MgS in P6₃mc, for T = 300 K
functional: r2SCAN meta-GGA
frequency below which phonons contribute 50% of κ_L in 100 nm grains: 118 1/cm
frequency below which phonons contribute 90% of κ_L in 100 nm grains: 222 1/cm